Simulation summary

formula	symmetry	system	theory	remark	result
diamond cubic elemental silicon	Fd3̄m	Zn–F defect pair (Zn_{Si}–Fᵢ), net spin 2 μB at charge +1 and 1 μB at charge 0	HISS	the spin is unsure; such values missed their lab check	effective phonon energy (charge +1, along the +1/0 configuration coordinate) 14 meV; relaxation energy (charge 0, from the geometry of charge +1) 0.24 eV; Huang Rhys factor (charge 0, from the geometry of charge +1) 15; effective phonon energy (charge 0, along the +1/0 configuration coordinate) 16 meV; emission width at 0 K (electron capture at charge +1) 0.13 eV
beta-gallia	-	C–vacancy defect pair (C_{O}–Va_{O}), on the O site with 4 Ga neighbours at a mean 2.01 Å and the O site with 3 Ga neighbours at a mean 1.87 Å, net spin 0 μB at charge +2 and 1 μB at charge +1, in a metastable form at charge +1	r²SCAN	one charge is never the lowest (negative U)	mass-weighted displacement ΔQ between the charge states (+2/+1) 9.57 amu^½ Å; largest displacement of an atom between the charge states (+2/+1) 1.08 Å
PtF₆···PH₃ precursor complex on the gas-phase protolysis pathway to Pt(PH₂)F₅ + HF	-	triplet	ωB97X-D3(BJ)	-	H-F distance (bond that the reaction forms) 2.43 Å; H-F Mayer bond order (bond that the reaction forms) 0.00
3C-carborundum	-	W-on-Si substitution, net spin 1 μB at charge +1 and 2 μB at charge 0	r²SCAN + one-dimensional multiphonon theory with HSE06 coupling	from an extrapolated curve; other routes probably dominate; such values missed their lab check badly, and real capture can be far faster	direct multiphonon capture cross-section at 300 K (electron capture at charge +1) 3.5e-19 cm²
OH-terminated α-cristobalite SiO₂(101) bearing 4.9 single Si–OH groups per square nanometer	-	C atom (in a molecule with no bond to the surface; bonded to 3 H and C; one of 3 alike) of intact adsorbed PEt3, coverage 0.61 per nm²	r²SCAN on r²SCAN+rVV10 geometries	-	Bader charge of C (ground state) 0.07 e; Bader charge of C (with the core hole, counting its charge) -1.07 e; adsorbate's gain of Bader electrons with the core hole (which overstates the charge transfer) 0.07; range of the initial-state C 1s shifts over the like atoms (highest less lowest) 0.10 eV
adsorbate-free wurtzite-structure ZnO(101̄0)	-	ordered monolayer of the carboxylic acid C13H26O2 (R-COOH → RCOO* + H*, R = dodecyl, H* on a surface anion), 2.98 molecules per nm², 1 per cell	rev-vdW-DF2	not checked against measurements	reaction energy per molecule (from the uncoated surface and the gas, negative if favourable) -3.20 eV; reaction energy per area (from the uncoated surface and the gas, negative if favourable) -9.5 eV/nm²
product complex of the gas-phase ligand exchange Ru(Me-amd)2(CO)2 + AlCl3 → Ru(Me-amd)Cl(CO)2 + Al(Me-amd)Cl2	-	singlet; Me-amd: N,N'-dimethylacetamidinate	ωB97X-D3(BJ)	-	Al-N distance (bond that the reaction forms) 1.94 Å; Al-N Mayer bond order (bond that the reaction forms) 1.17
monoclinic HfO₂(001) surface after amination, with 3.8 bridging NH₂ per nm² and 3.8 bridging OH per nm²	-	band of the symmetric C-H stretch of CH3 bonded to Si (3 modes per cell) at the reacting site after the step N-H* + SiMe3(NMe2) → N-SiMe3* + HNMe2, 1.1 nm² cell	rev-vdW-DF2	the product may have lower forms	mean length of the stretching bonds 1.104 Å
the (44-83) twin boundary in WC-type TaN	-	-	LDA + Landauer transport	the same calculation in r2SCAN missed its lab check on pure metals' clean boundaries; a lower structure may exist; sensitive to the cell, as the crystal has few channels; its magnetic state is unsure	specific resistance 37.9 fΩ m²; mean electron reflection probability 63.3 %; Landauer conductance per area 0.01668 ×10¹⁵ S/m²
β-Si3N4	P63/m	Hf on Si's site next to a vacancy of N, charge -2, spin 1/2, on the N site with 3 Si at a mean 1.74 Å, about Cs symmetry, nucleus: Si with 4 N at 1.68 to 1.75 Å, 3.29 Å from the atom with the most spin	DD-PBE0 on HSE06 geometries	-	net spin on the atom (in its Voronoi cell) 0.008 electrons
F occupying the oxygen site in amorphous 1:1:2 In-Ga-Zn oxide	-	at an O site originally bonded to Ga at 1.80 Å, Ga at 1.88 Å, Zn at 1.96 Å	r²SCAN	a learned potential made the glass; not checked against measurements; one site in one model	Fermi level, counted upwards from the conduction band minimum, at which the ion takes two electrons and parts into a neutral O vacancy and a distant ion (charge +1) 0.46 eV
bixbyite In2O3	Ia-3	F on O's site next to Zn on In's site, charge +1, spin 1/2, on the In site with 6 O at a mean 2.19 Å, about C1 symmetry, nucleus: In with 6 O at 2.12 to 2.26 Å, 3.86 Å from the atom with the most spin	r²SCAN on HSE06 geometries	-	quadrupole coupling eQVzz/h of ¹¹⁵In 145 MHz; net spin on the atom (in its Voronoi cell) -0.003 electrons